DFT results

crystal	symmetry	theory	remark	Rb3TlCl4–Cs3TlCl4 mixing energy (I4/mmm endmembers as reference) [meV/atom]
Cs2RbTlCl4	I4/mmm	r²SCAN	doubtful: the cell and its end members may not have kept one structure	12.11
CsRb2TlCl4	I4/mmm	HSE	doubtful: it includes the strain energy of another functional's geometry	4.298